* CuGaO2 (Pna21), -1.6% biaxial strain in the (010) plane: MACE-MPA-0 (machine-learned potential) energy relative to the unstrained cell 1.871 meV/atom, mean in-plane stress, positive in tension -1.085 GPa